Calculated properties

At the mBEEF level, BiZn3Sr3As2H3 [R3] (pressurized to 5 GPa) shows a V/N of 18.5 Å³/atom.
At the OFR2 level, TaW [Cmme] shows a density of states N(E) averaged over approximately E_F ± 0.2 eV of 0.689 states/eV per atom and an average Fermi velocity of 5.905 10⁵ m/s.
According to PET-OMat-S (machine-learned potential), Ga2Au2Ba [I4/mmm] (+1.5% strain applied along the [001] axis) has a softest optical mode frequency at q = 0 (negative if unstable) of 51.35 cm^-1.
At the DFT-PBEsol level, SnAl2S [I-42d] (remark: doubtful) shows a one-third of the trace of the high-frequency dielectric tensor of 13.70 and a static refractive index n(0) averaged over directions of 3.701.
At the HISS level, Al2TiMo [P4/mmm] (remark: doubtful: differences from other cells or methods may come from unequal k-meshes, smearings or other settings) shows a softest optical mode frequency at q = 0 (negative if unstable) of 222.6 cm^-1.
According to HSE03, PbSn2Si [P3m1] has a density of states N(E) averaged over approximately E_F ± 0.2 eV of 0.138 states/eV per atom.
According to DFT-PBEsol, MgCdZn2Se2S2 [C2] (-1.5% biaxial strain in the (001) plane) has a strain energy per atom of 2.645 meV per atom and an average in-plane stress (tensile positive) of -1.239 GPa.
According to PBEsol+D3(BJ), InCu2 [Cmcm] (ε_biax = +0.5% in the (001) plane) has a density of states N(E) averaged over approximately E_F ± 0.2 eV of 0.273 states/eV per atom, a strain energy per atom of 0.282 meV per atom and an average in-plane stress (tensile positive) of 0.694 GPa.